formula  symmetry  case  functional  remark  result
α-cristobalite SiO2(101) with 4.9 single silanols per nm²  -  band of the bend of OH bonded to Si and Zn (one mode per cell) at the reacting site before the step Zn-O-H* + HfCl4 → Zn-O-HfCl3* + HCl (earlier: ZnMe2 binds at O-H and loses Me as CH4, then H2O replaces the grafted group's Me with OH, releasing CH4), 1.6 nm² cell  rev-vdW-DF2  such values missed their lab check in r2SCAN+rVV10  harmonic wavenumber 994 cm-1
zinc-blende GaAs  F-43m  B on Ga's site next to Cu on Ga's site, charge -1, Cs symmetry, local vibrational mode: the 2nd highest of 3  HSE06 at r2SCAN's lattice  -  harmonic wavenumber (64-site cell, one k-point) 511 cm-1
InP  -  substitutional Si on the In site paired with substitutional N on the P site, charge +1, C3v symmetry, local vibrational mode: the 5th highest of 6, in a phonon gap  r2SCAN meta-GGA  its lab check passed, but had no case like this  harmonic wavenumber 216 cm-1; harmonic wavenumber (³⁰Si in place of ²⁸Si at the defect's Si) 214 cm-1; harmonic wavenumber (¹⁵N in place of ¹⁴N at the defect's N) 215 cm-1
GaN  -  F interstitial defect paired with substitutional Mg on the Ga site, charge 0, Cs symmetry, local vibrational mode: the 2nd highest of 6, mostly of atoms other than the defect's F and Mg  PBEsol at r2SCAN's lattice  may lie within the host's longitudinal optical band  harmonic wavenumber 741 cm-1
hydroxylated (001)-oriented monoclinic HfO2 surface with 7.6 × 10¹⁴ bridging OH/cm²  -  band of the bend of OH bonded to two Hf (the highest in wavenumber of 4 such; one mode per cell) at the reacting site after the step O-H* + HfCl4 → O-HfCl3* + HCl, A_cell = 1.1 nm²  DFT (PBEsol)  such values missed their lab check in r2SCAN+rVV10; the product may have lower forms  harmonic wavenumber 1245 cm-1
Si(110) slab with H atoms on the remaining surface sites  -  band of the Si-H stretch of SiH bonded to three Si (the lower in wavenumber of 2 such; one mode per cell) at the reacting site after the step H2O(g) → OH* + H* (at two bonded surface atoms (bare Si and bare Si)), A_cell = 1.3 nm²  DFT (PBEsol)  the product may have lower forms  harmonic wavenumber 2015 cm-1
bare Ru(0001)  -  band of the twist of CH2 bonded to O and Ru (mixed with the rock of CH2 bonded to O and Ru; one mode per cell) at the reacting site after the step OMe* → H2C=O* + H* (earlier: OMe is adsorbed alone), 1.0 nm² cell  DFT (PBEsol)  such values missed their lab check in r2SCAN+rVV10; the product may have lower forms  harmonic wavenumber 1122 cm-1
β-Si3N4(0001) with 6.0 NH2 and 6.0 NH per nm²  -  band of the torsion of NH2 bonded to Si (mixed with the wag of NH2 bonded to Si; one mode per cell) at the reacting site before the step N-H* + N-Hf(NH2)3* → (N)2Hf(NH2)2* + NH3 (earlier: HfCl4 binds at N-H and loses Cl as HCl, then NH3 replaces the grafted group's Cl with NH2, releasing HCl (three times)), 1.5 nm² cell  rev-vdW-DF2  such values missed their lab check in r2SCAN+rVV10  harmonic wavenumber 725 cm-1
Ge  -  O interstitial defect paired with a substitutional N impurity, at the measured lattice, charge +1, Cs symmetry, local vibrational mode: the 4th highest of 5, shared by the defect's O and N  r2SCAN meta-GGA  -  harmonic wavenumber 396 cm-1; harmonic wavenumber (¹⁸O in place of ¹⁶O at the defect's O) 392 cm-1; harmonic wavenumber (¹⁵N in place of ¹⁴N at the defect's N) 387 cm-1
bare iridium (111) substrate  -  band of the skeletal bend at C bonded to three C and Ru (mixed with the C-C stretch of CH2 bonded to two C; skeletal bend at CH bonded to two C and Ru; the lower in wavenumber of 2 such; one mode per cell) at the reacting site after the step Ru(EtCp)2 → C14H17Ru* + H* (Ru(EtCp)2 dissociates at a C-H bond of an ethyl's CH3), A_cell = 1.0 nm²  rev-vdW-DF2  such values missed their lab check in r2SCAN+rVV10; the product may have lower forms  harmonic wavenumber 589 cm-1
H-terminated Si0.5Ge0.5(100)-(2×1) (one H per dimer atom)  -  band of the wag of CH2 bonded to C and N (3 modes per cell) at the reacting site after the step Si-H* + Hf(NEtMe)4 → Si-Hf(NEtMe)3* + HNEtMe, A_cell = 1.2 nm²  r2SCAN+rVV10  one random arrangement of the alloy; the product may have lower forms  harmonic wavenumber (intensity-weighted mean) 1362 cm-1
hydroxyl-terminated α-Al2O3(0001) (15.3 μ-OH/nm²)  -  band of the Mo-O stretch of O bonded to two Al and Mo (mixed with the Al-O stretch of OH bonded to two Al; Al-O stretch of O bonded to two Al and Mo; one mode per cell) at the reacting site after the step O-H* + MoOCl4 → O-MoOCl3* + HCl, A_cell = 1.4 nm²  rev-vdW-DF2  such values missed their lab check in r2SCAN+rVV10; the product may have lower forms; less sure, as it couples to atoms that were held  harmonic wavenumber 725 cm-1
bixbyite Y2O3  -  substitutional Si on the Y site paired with substitutional F on the O site, charge -2, C1 symmetry, local vibrational mode: the 2nd highest of 2 found about its light atoms, mainly a stretch of O-Si  HSE06 at r2SCAN's lattice  its lab check passed, but had no case like this; the structure may be metastable in r2SCAN; may lie within the host's longitudinal optical band  harmonic wavenumber 637 cm-1